Calculated properties

Within r²SCAN+D3(BJ), a 2D sheet of antimony(III) sulfide (Pnma) (thickness of 2 layers) is found to have an ionization potential of 5.50 eV.
Cr$_{3}$AlCd$_{2}$S$_{8}$ (R-3m) was studied in r²SCAN+rVV10, where its magnetization M equals 0.64 μB per atom.
AgCu2Sn (Pmm2) was studied in PET-OMat-S (machine-learned potential), where its bulk modulus B$_{0}$ equals 90 GPa.
Within HSEsol, the Li$_{3}$Cl$_{2}$I(110) surface (I4/mmm) (t$_{film}$ = 13.7 Å) is found to have a calculated bandgap of 5.65 eV.
Within rVV10, Zr$_{4}$C$_{3}$N (Pm-3m) (remark: doubtful: it includes the strain energy of another functional's geometry) is found to have a formation energy of -1.17 eV atom⁻¹.
Neutral V$_\text{N}$ (next to 2 Al, 3 In and 1 Sc) in AlIn$_{3}$Sc$_{3}$N$_{7}$ (Cm) (calculated in a cell of 28 atoms) was studied in GGA-PBEsol, where its average outward displacement of the defect's nearest neighbors equals 0.032 Å and its largest host-atom relaxation distance equals 0.167 Å.
the ilmenite-type magnesium metastannate(0001) surface (R-3) (t$_{film}$ = 4.7 Å) was studied in GGA-PBEsol, where its surface energy γ equals 0.95 J/m².
paradamite (HZn$_{2}$AsO$_{5}$) was studied in r²SCAN+D4, where its calculated maximum bandgap in the neighbourhood of the Fermi energy equals 3.151 eV and its calculated HOMO-LUMO energy gap ΔE$_{HL}$ equals 3.151 eV.
Within RPBE, the orthorhombic lead difluoride(010) surface (t$_{film}$ = 3.9 Å) is found to have a conduction band minimum below the vacuum level of 2.10 eV.
the AuPtLa$_{2}$(010) surface (Amm2) (t$_{film}$ = 7.9 Å) was studied in GGA-PBEsol, where its nearest-neighbor distance averaged over all atoms equals 2.897 Å, its height difference between the highest and lowest nuclei in the film equals 5.900 Å and its minimum nearest-neighbour distance equals 2.811 Å.
Within AM05, neutral V$_\text{Al}$ (4-fold site) in Al$_{4}$CuPt (R-3m) (24 atoms per supercell, pure elements as reference) (remark: doubtful: it includes the strain energy of another functional's geometry) is found to have a defect formation enthalpy ΔH$_{f}$ of 2.18 eV.
A neutral Ru vacancy in Ru2FeSn (Fm-3m) (32-atom cell, from the pure elements) was studied in r²SCAN+rVV10 (remark: doubtful: it includes the strain energy of another functional's geometry), where its defect formation enthalpy ΔH$_{f}$ equals 0.86 eV.
Within HSEsol, a (11-20) slab of hexagonal RbPb2AsBr2 (P-6m2) (4.3 Å thick film) is found to have a calculated bandgap of 1.86 eV.
Within GGA-PBEsol, a neutral Te-on-Ni antisite in NiAs-type NiTe (P63/mmc) (under +0.5% of biaxial strain in the (0001) plane, 32-atom cell) is found to have an average outward displacement of the defect's nearest neighbors of 0.206 Å and a largest host-atom relaxation distance of 0.254 Å.
Mo$_{2}$WHf$_{5}$N$_{8}$ (Pm) was studied in PET-OMat-S (machine-learned potential), where its cell volume per atom equals 11.2 Å^3/atom.
the NbTiGeSi$_{3}$(100) surface (C2) (t$_{film}$ = 4.2 Å) was studied in GGA-PBEsol, where its surface energy γ equals 1.77 J/m².